ordered LaTa0.5Nb0.5O4 (P2) was studied in PBEsol, where its atomic volume equals 13.5 Å³ per atom. Experimentally, USb (Fm-3m) has a formation enthalpy of -138.5 kJ/mol, or -0.7177 eV/atom (298.15 K, direct reaction calorimetry). Within PBEsol, USb (Fm-3m) is found to have a formation energy per atom of 0.02 eV atom⁻¹.